MgO (space group Fm-3m), complex of O-site F and a missing Mg atom, charge +1, spin 1, about Cs symmetry, nucleus: O with 5 Mg at 2.13 to 2.24 Å, 2.96 Å from the atom with the most spin
functional: HSE06 hybrid DFT
remark: HSE06, which gave the structure, may spread the hole too far
p-orbital spin population in the atom's PAW sphere: 0.594 electrons

normal Si-Si bond with an extra F atom near the interface of SiO2 on the (001) face of relaxed Si0.25Ge0.75, d_int = 0.7 Å (in Si0.25Ge0.75, from interface #2)
functional: r2SCAN meta-GGA
remark: one site in one model; a metastable level in HSE06; the same calculation in HSE06 missed its lab check
energy of the +1/0 transition level relative to the valence-band edge of Si0.25Ge0.75: 0.10 eV

amorphous InGaZnO4 with a surface OH density of 6.9 nm⁻², Ta atom (in C6H18N3Ta; bonded to 3 N, and to 2 O of the surface) of the adsorbed product of the step O-H* + O-Ta(NMe2)4* → (O)2Ta(NMe2)3* + HNMe2 (earlier: Ta(NMe2)5 binds at O-H and loses NMe2 as HNMe2), adsorption density 0.86 nm⁻²
functional: r²SCAN on r²SCAN+rVV10 geometries
remark: one small patch, and a learned potential made the glass; the surface is metastable, as it has a lower form; the product may have lower forms
ground-state Bader charge of Ta: 2.64 e
Bader atomic charge q(Ta) in the core-hole final state, hole charge counted: 2.39 e
increase in the adsorbate's Bader electron population with the core hole (an overestimate of the charge transfer): 0.38

zinc-blende SiGe, complex of Ge-site B and Ge-site P, an ordered alloy, charge 0, Cs symmetry, local vibrational mode: the 9th highest of 10, in a phonon gap
functional: r2SCAN meta-GGA
remark: its lab check passed, but had no case like this
change in harmonic wavenumber when the defect's boron-11 atom is replaced by boron-10: 1.7 cm-1

amorphous phase of In-Ga-Zn-O with 3:1:1 cation stoichiometry, O atom (of a hydroxyl; neighbours In at 2.23 Å (which has 6 O), In at 2.24 Å (6 O), Zn at 2.34 Å (6 O); H at 0.974 Å; 0.97 Å from the defect) at interstitial H (charge +1; as a hydroxyl; nearest metals In at 2.4 Å, Zn at 2.5 Å, Zn at 2.6 Å, In at 2.6 Å and In at 2.6 Å)
functional: LAK ΔSCF on r²SCAN geometries
remark: a learned potential made the glass; without the cell's charged background, about 0.2 eV higher per unit of positive charge
O 1s chemical shift in binding energy, referenced to the average of all O sites in the defect-free film: 1.21 eV

Pca2_1 HfO2 with 12.5 cat.% Y clustered on adjacent cation sites and compensating V_O on 3.12% of O sites, unclamped Hf28Y4O62 supercell, homogeneous polarization inversion that interconverts the polar and nonpolar layers
functional: HSE06 on r²SCAN+rVV10 geometries
calculated Eg (at the transition state): 5.5 eV

COOH adsorbed on Rh(211) precovered with 5.6 CO per nm², 1.07 nm² cell
functional: optB88-vdW//rev-vdW-DF2
remark: the same calculation in rev-vdW-DF2 missed its lab check on clean surfaces
formation energy relative to H2O(g), CH4(g) and H2(g): 1.02 eV
shift in adsorption energy vs. the clean surface (positive if weaker): 0.13 eV

a Si vacancy near the interface of Si4O5N2 on Si(001), 3.4 Å into the Si from interface 1, at a site bonded to 4 Si
functional: TASK
remark: one site in one model; a nearby site is lower; a lower state of another sort isn't counted; not converged with the cell's size; a broken-symmetry spin state; the same calculation in HSE06 missed its lab check
effective Hubbard correlation energy U of the defect at charge -1: 0.44 eV

Ge4SeS3 (space group P-1), Ge-site Nb, ordered compound, not a random alloy, Wyckoff site 2i, 3 × S at d_avg = 2.44 Å
functional: HSE06 hybrid DFT
remark: unreliable, as a larger cell changes the relaxation energy greatly
E_rel (e⁻ capture at q = +1): 0.44 eV
mean phonon energy ħω for electron capture at q = +1: 19 meV

diamond (C), substitutional Zr atom, charge -1, spin 1/2, about D2d symmetry, nucleus: Zr with 12 C at 1.93 to 2.60 Å, part of the defect and with the most spin
functional: HSE06 hybrid DFT
remark: hardly checked against measurements for such a metal; much of the isotropic part may be the PAW potential's error; the isotropic part is numerically unsure by about 3 MHz; the orbital term is left out, and may be large; the isotropic part lacks core polarization
isotropic ⁹¹Zr HFCC: 50.4 MHz

Pt2Si (space group I4/mmm), (001) surface plane, 17.9 Å slab cleaved between layers 1.49 Å apart to expose Si and Pt on opposite faces, positions optimized in the 1×1 cell, platinum lying 1.40 Å below the highest atom of the silicon face
functional: r2SCAN meta-GGA
outward displacement from the ideal bulk position: 0.04 angstrom
in-plane displacement from the bulk position: 0.00 angstrom
Bader charge: -0.92 e
shortest Pt-Si interatomic distance: 2.416 angstrom

amorphous phase of In-Ga-Zn-O with 2:1:3 cation stoichiometry, Ga atom (bonded to 5 O; to 4 O without the defect; 3.65 Å from the defect) at interstitial H (charge -1; as H on metal; nearest metals Zn at 1.6 Å, Zn at 1.7 Å, Ga at 2.5 Å, Zn at 2.5 Å and Ga at 3.0 Å)
functional: r2SCAN meta-GGA
remark: such values missed their lab check; a learned potential made the glass; usually not the lowest form at this charge
⁷¹Ga C_Q: 8.1 MHz
ηQ: 0.79

gold (100) surface, bare before adsorption, with 11.9 × 10¹⁴ Cl atoms/cm² adsorbed, reaction Cl(g) → Cl(surface), cell area 1.34 nm²
functional: RPBE//r²SCAN+rVV10
remark: r2SCAN+rVV10 missed its lab check; a rebuilt layer, which a real surface needn't reach
integral reaction energy at this coverage, averaged from zero coverage: -1.77 eV

rhombohedral Bi2Se3 (space group R-3m), Ge on Se's site, on the 6c site with 3 Bi neighbours at a mean 2.85 Å
functional: G0W0@r²SCAN + r²SCAN+rVV10 relaxation energies
remark: spin-orbit coupling matters here, and is left out; a charge may not be stable; not converged with the cell's size; not checked against measurements
(0/-1) thermodynamic transition level above the valence band edge: 0.58 eV
(-1/-2) thermodynamic transition level above the valence band edge: 0.62 eV

GaP (space group F-43m), PKA on the Ga sublattice, single 17.2 eV recoil along [-1 -0.72 0.65] in a 144-atom cell at 0 K, 4-fold P coordination, launched 11° from the vector to a bonded neighbour, initial line of flight passing 0.5 Å from the P atom 2.3 Å ahead
functional: r2SCAN meta-GGA
remark: not checked against measurements
trajectory's peak potential energy above that of the defect-free crystal: 14.85 eV

bare Ni(111), ordered monolayer of the carboxylic acid C9H18O2 (R-COOH → RCOO* + ½ H2, R = octyl), 5.5 molecules per nm², 2 per cell
functional: r²SCAN+rVV10 on rev-vdW-DF2 geometries
remark: not checked against measurements; uncertain by about 0.2 μB
FM slab spin moment difference, coated minus uncoated: 0.0 μB per molecule